With PET-OMat-S (machine-learned potential), we obtain for SnGeO4 (space group Cmmm) (1 + 1 superlattice) a VRH shear modulus G of 93.02 GPa, a Hill Young's modulus EH of 239.1 GPa, a Hill-averaged Poisson ratio of 0.285, a longitudinal wave speed cL in a polycrystal of 6.993 km s⁻¹, a polycrystalline shear wave velocity of 3.834 km s⁻¹ and an elastic Debye temperature θD of 569.4 K. With MACE-MPA-0 (machine-learned potential), we obtain for intermetallic NbWIr₆ (space group P3̄m1) (superlattice period 2 + 2) a VRH shear modulus G of 191.1 GPa, a Hill Young's modulus EH of 492.8 GPa, a Hill-averaged Poisson ratio of 0.290, a longitudinal wave speed cL in a polycrystal of 5.687 km s⁻¹, a polycrystalline shear wave velocity of 3.095 km s⁻¹ and an elastic Debye temperature θD of 417.9 K.